Crystal	Theory	Remark	Reaction entropy at 298 K and 1 bar [J/(mol K)]	Zero-point contribution to the reaction enthalpy [kJ/mol]
Pt(PF₃)₃ + N₂O → PtO(PF₃)₃ + N₂ (O transfer, gas phase)	ωB97X-D3(BJ)	a species has a lower, rearranged form; a species is a high-lying triplet, not what would really form	23.3	-10.1
exchange reaction BCl₂CH₂CH₃(g) + Zn(C₂H₅)₂(g) → BCl(CH₂CH₃)₂(g) + Zn(C₂H₅)Cl(g)	ωB97X-D3(BJ)	-	-10.6	3.4
the gas-phase ligand exchange WH3(O)F + SiH4 → WH4(O) + SiH3F	ωB97X-D3(BJ)	-	17.7	-1.6
exchange reaction Ti(CH₃)Cl₃(g) + SiH(CH₃)₃(g) → TiHCl₃(g) + Si(CH₃)₄(g)	ωB97X-D3(BJ)	-	-14.1	-0.1